## quartz (silica) (No. 154), nearest-neighbor $\mathrm{S_{O}}$–$\mathrm{Sn_{Si}}$ pair, μ$_{tot}$(q = +2) = 0 μB, μ$_{tot}$(q = +1) = 1 μB, q = +2 in a metastable atomic configuration
HSE06 results
remark: it has rearranged away from the named sites; one charge is never the lowest (negative U); one vibration describes it poorly; from an extrapolated curve; such barriers missed their lab check, and real ones can be far lower
Marcus capture barrier (hole capture at charge +1): 0.49 eV

## diamond (carbon), nearest-neighbor $\mathrm{Vac_{C}}$–$\mathrm{H_{i}}$ pair, spin state with total moment 2 μB for defect charge -1 and 1 μB for defect charge -2
HISS results
remark: such barriers missed their lab check, and real ones can be far lower
Marcus capture barrier (electron capture at charge -1): 1.61 eV

## hexagonal lanthana (No. 164), $\mathrm{C_{O}}$, μ$_{tot}$(q = +5) = 1 μB, μ$_{tot}$(q = +4) = 0 μB, q = +5 in a metastable atomic configuration
HSE06 results
remark: it has rearranged away from the named sites; one charge is never the lowest (negative U); an unsure charge correction; the host also self-traps holes; from an extrapolated curve; such barriers missed their lab check, and real ones can be far lower
Marcus capture barrier (hole capture at charge +4): 0.15 eV